the reaction CoH(PF3)4(g) + 1/2 Si2H6(g) → CoSi(s) + 4 PF3(g) + 2 H2(g) | r2SCAN+rVV10//rev-vdW-DF2 (remark: this method missed its lab check, putting depositions too far uphill) | electronic reaction energy: 1.59 eV | reaction free energy with each gas at 1 bar (200 °C): -1.81 eV | reaction free energy with each gas at 1 bar (300 °C): -2.45 eV | reaction free energy with each gas at 1 bar (400 °C): -3.07 eV
atomic O adsorbed on Ir(111), with a quarter layer of O in fcc hollows (2×2), coverage 0.98 per nm² | r2SCAN+rVV10 (remark: not checked against measurements) | adsorption energy (negative if bound): -4.51 eV | adsorption energy (against half a free O2 molecule): -1.68 eV
formation of the CO⁺/Mo(CO)5⁻ ion pair in electron collisions with free Mo(CO)6 molecules | B2GP-PLYP-D3(BJ)//ωB97X-D3(BJ) (remark: not checked against measurements) | thermochemical threshold energy at 0 K: 13.83 eV
otherwise H-covered Ge(110), reaction Cl* + H* → HCl(g) (recombinative desorption) at two bonded surface atoms (Ge-Cl and Sn-H), 1.36 nm² cell | HSE06-D3(BJ)//r2SCAN+rVV10 with a CCSD(T) cluster correction (remark: r2SCAN+rVV10 missed its lab check on barriers) | activation barrier: 2.00 eV | reverse barrier (from the adsorbed products): 0.59 eV
gaseous Sn(OH)(dmamp), name: (1-dimethylamino-2-methyl-2-propoxo)(hydroxo)tin | ωB97X-D3(BJ) | zero-point energy: 5.852 eV
amorphous InGaZnO4 (cooled at 3 K/ps), O atom (bonded to 2 In and 2 Ga at 1.99 to 2.24 Å), defect-free, quenched sample 8 | r2SCAN with semicore states (remark: such values missed their lab check; a learned potential made the glass; the sign means little, as η is near 1) | quadrupole coupling C_Q of ¹⁷O: -1.95 MHz
wurtzite AlN (P63mc), N on Al's site, net spin 0 μB at charge 0 and 1 μB at charge -1, in a metastable form at charge -1 | HSE06 | transition level above valence band (0/-1): 3.03 eV | transition level below conduction band (0/-1): 2.57 eV
H interstitial in 1:2:1 (In:Ga:Zn) amorphous In-Ga-Zn oxide, averaged over sites | HISS (remark: a learned potential made the glass; not checked against measurements) | transition level below conduction band (+1/-1, counting only the hydride at -1): -0.31 eV
gas-phase reaction AlCl3(NHMe2) → AlCl3 + HNMe2 | a collision-limit estimate on r2SCAN-D4//PBE0-D3(BJ) (remark: not checked against measurements) | log10 of an upper bound on the high-pressure rate constant in s⁻¹ (200 °C): -1.3 | log10 of an upper bound on the high-pressure rate constant in s⁻¹ (300 °C): 2.1 | log10 of an upper bound on the high-pressure rate constant in s⁻¹ (400 °C): 4.6
H at the Σ7 (21-30)[0001] symmetric tilt grain boundary in hcp Ru, interstitial, 1.64 solute atoms per nm² | PBEsol + Landauer transport (remark: the same calculation in r2SCAN missed its lab check on pure metals' clean boundaries) | specific resistance added to the clean boundary's: -0.001 fΩ m² | specific resistance: 0.579 fΩ m² | mean electron reflection probability: 45.8 % | Landauer conductance per area: 0.7908 ×10¹⁵ S/m²
the reaction Me-amd* → CH3CNCH3* + CH3N* on Si-terminated IrSi(011) (axes b < a < c), Me-amd: N,N'-dimethylacetamidinate | optB88-vdW//rev-vdW-DF2 (remark: not checked against measurements) | reaction energy (each species adsorbed separately): 0.63 eV
the gas-phase reaction Ti(CH2tBu)Cl3 → TiCl3 + CH2tBu | PBE0-D3(BJ) | bond dissociation enthalpy at 298 K: 201.9 kJ/mol | reaction entropy at 298 K and 1 bar: 189 J/(mol K)
free-standing (011) slab of polar orthorhombic (Pca21) ZrO2 with 8 cation layers, polar direction c, 38 Å² surface cell with 1 H⁺ attached to the negative face and 1 Cl⁻ to the positive face | PBEsol on r2SCAN+rVV10 geometries (remark: not checked against measurements) | surface energy (mean of both faces, relative to the crystal and free HCl at 0 K): 1.0 J/m² | energy relative to the bulk monoclinic (P21/c) phase and free HCl at 0 K: 339.9 meV per cation | energy of the crystal that it was cut from relative to the bulk monoclinic (P21/c) phase: 52.3 meV per cation
α-quartz SiO2 (P3221, No. 154), defect pair of Ga incorporated on the Si sublattice and B incorporated on the Si sublattice, charge -1, spin 1/2, about C1 symmetry, nucleus: O with 1 B at 1.44 Å and 1 Si at 1.60 Å, 2.31 Å from the atom with the most spin | r2SCAN on HSE06 geometries (remark: in a test radical the isotropic part was over 25% off the all-electron value) | isotropic ¹⁷O hyperfine coupling a: -7.00 MHz | axial ¹⁷O hyperfine coupling b (A∥ = a + 2b): -14.8 MHz
amorphous phase of In-Ga-Zn-O with 3:2:1 cation stoichiometry, O atom (bonded to 1 In, 1 Ga and 1 Zn; 3.79 Å from the defect) at an O vacancy (charge +2; the missing O was bonded to 2 In and 1 Zn; nearest metals In at 2.3 Å, In at 2.6 Å, Zn at 2.8 Å, Ga at 2.9 Å and Ga at 3.4 Å) | r²SCAN (remark: not checked against measurements; a learned potential made the glass; without the cell's charged background, about 0.2 eV higher per unit of positive charge; with the core hole its sign may differ) | initial-state O 1s binding-energy shift (relative to its element's mean in the defect-free film): -0.93 eV | initial-state O 1s binding-energy shift (relative to the same atom without the defect): -0.05 eV
monoclinic HfO2, Mo incorporated on the Hf sublattice, charge +1, spin 1/2, about C1 symmetry, nucleus: O with 1 Mo at 1.89 Å and 2 Hf at 2.16 to 2.20 Å, 1.89 Å from the atom with the most spin | HSE06 | principal ¹⁷O hyperfine value (smallest in size): 6.86 MHz | principal ¹⁷O hyperfine value (middle in size): -11.3 MHz | principal ¹⁷O hyperfine value (largest in size): 15.0 MHz | core-polarization part of the isotropic ¹⁷O hyperfine coupling: 0.68 MHz
β-Si3N4, Sb incorporated on the Si sublattice | G0W0@r2SCAN + r2SCAN relaxation energies (remark: the host's gap may be too narrow; not converged with the cell's size; not checked against measurements) | transition level above valence band (+1/-1): 3.13 eV
Heusler Ni2HfAl (Fm-3m) | r2SCAN + SOC + Boltzmann transport (remark: the same calculation in r2SCAN missed its lab check; the mean free path is too short for Boltzmann transport to be reliable) | phonon-limited resistivity at 295 K: 39.1 μΩ cm | phonon-limited resistivity at 373 K: 49.4 μΩ cm | phonon-limited resistivity at 673 K: 87.1 μΩ cm
isolated system of one neutral hydrogen atom and one neutral niobium atom, energies in the center-of-mass system, classical scattering by the repulsive branch of the lowest state identified | scalar-relativistic ωB97M-V (remark: not checked against measurements) | momentum-transfer cross section (at 100 eV): 1.10 Å² | momentum-transfer cross section (at 300 eV): 0.507 Å² | momentum-transfer cross section (at 1000 eV): 0.168 Å² | momentum-transfer cross section (at 3000 eV): 0.0531 Å²
gaseous HfCl3(dmp)⁺, doublet, cation of: trichloro(3-dimethylaminopropyl)hafnium | ωB97X-D3(BJ) | highest Hirshfeld spin population on one Cl atom: 0.04 | Hirshfeld spin population on the 3-dimethylaminopropyl ligand: 0.83
W (110) surface, no adsorbates, etch step XeF2(g) → F (on 1 W) + XeF (on 3 W) (XeF2 breaking its Xe-F bond), surface area of 1.13 nm² per cell | r2SCAN+rVV10 (remark: not checked against measurements; no saddle was found) | activation barrier (from the start of the path): 0.00 eV
[Ru(C2H3O2)(OH)(H2O)4]⁺ cation in water, octahedral, doublet, ligand bound by 1 carboxyl O; ligand, in any protonation state: acetate | B3LYP-D4/C-PCM with no outer waters (remark: a structure keeps a stray imaginary mode) | bond length from Ru to the ligand's carboxyl O: 2.014 Å | bond length from Ru to hydroxide: 1.921 Å | shortest bond length from Ru to water: 2.096 Å | longest bond length from Ru to water: 2.136 Å
diamond cubic Si (Fd-3m), interstitial Ru, charge +1, spin 1/2, about D2d symmetry, nucleus: Si with 4 Si at 2.33 to 2.36 Å, 4.8 Å from the atom with the most spin, mean of 4 alike | DD-PBE0 on HSE06 geometries (remark: the isotropic part lacks core polarization) | isotropic ²⁹Si hyperfine coupling a: 3.84 MHz | axial ²⁹Si hyperfine coupling b (A∥ = a + 2b): 0.16 MHz
TS of the silylation RhCl(PF3)2(g) + SiH2Cl2(g) → Rh(SiHCl2)(PF3)2(g) + HCl(g), singlet channel, step 2 out of 2 | ωB97X-D3(BJ) | Rh-Cl distance (bond that the reaction breaks): 2.45 Å | Rh-Cl Mayer bond order (bond that the reaction breaks): 0.57 | H-Si distance (bond that the reaction breaks): 3.48 Å | H-Si Mayer bond order (bond that the reaction breaks): 0.00 | Rh-Si distance (bond that the reaction forms): 2.30 Å | Rh-Si Mayer bond order (bond that the reaction forms): 0.97
CH2CH(ads) → CH2C(ads) + H(ads) on Si-terminated RhSi(011) (MnP type, axes b < a < c) | rev-vdW-DF2 (remark: not checked against measurements) | reaction energy (each species adsorbed separately): 0.53 eV
Al (Fm-3m, No. 225), (210) facet, slab thickness 16.1 Å, relaxed 1×1 surface cell, interlayer spacing at the cut 0.89 Å | r²SCAN | work function: 4.3 eV [experimental value: Al (Fm-3m): work function = 4.2 eV (average value)]
ZnO, Mo incorporated on the Zn sublattice, ground-state configuration in each charge state | r²SCAN (remark: not checked against measurements) | relaxation volume (charge +2, Fermi level at the valence band top): 12.1 Å³ | relaxation volume (charge +2, Fermi level at the conduction band bottom): 15.4 Å³ | slope of the formation energy with tensile biaxial strain in the (001) plane (charge +2, Fermi level at the valence band top): -198 meV/% | slope of the formation energy with tensile strain under uniaxial stress along [100] (charge +2, Fermi level at the valence band top): -52 meV/%
B-doped zinc-blende AlN (8.33% of cations replaced), zero stress, one Al44B4N48 special quasirandom structure (SQS) | PBEsol (remark: not checked against measurements) | energy relative to the wurtzite phase: 41.6 meV per formula unit
amorphous Ga-Zn mixed oxide with a molar Ga-to-Zn ratio of 1:1, O vacancy (charge +1; the missing O was bonded to 2 Ga and 1 Zn; nearest metals Zn at 1.5 Å, Ga at 1.8 Å, Ga at 3.0 Å, Ga at 3.1 Å and Ga at 3.3 Å) | r²SCAN (remark: not checked against measurements; a learned potential made the glass; this form is never the stable one in HSE06) | standard deviation of the whole ESR pattern from In, Ga and H hyperfine splittings: 87.3 mT | standard deviation of the whole ESR pattern from In, Ga and H hyperfine splittings (without the nucleus that adds most): 2.7 mT | participation ratio of the spin (as a share of a cell of about 160 atoms): 0.039
elementary step TiF2* + * → TiF* + F* on C54-TiSi2(111) with Si termination | RPBE//rev-vdW-DF2 (remark: this method puts whole depositions too far uphill) | reaction energy (each species adsorbed separately): -0.03 eV
the reaction TiI4* → TiI3* + I* on Al-terminated γ-TiAl(110) | harmonic transition-state theory on RPBE//rev-vdW-DF2 (remark: may include the slab's own magnetism; DFT didn't follow the whole path) | log10 of the backward rate constant in s⁻¹ (300 °C, per site at unit coverages): 0.7 | log10 of the reaction probability per collision from the gas (300 °C): -5.8
the gas-phase reaction Ge(iPr)Cl3 → GeCl3 + iPr | ωB97M(2)//PBE0-D3(BJ) | bond dissociation enthalpy at 298 K: 322.2 kJ/mol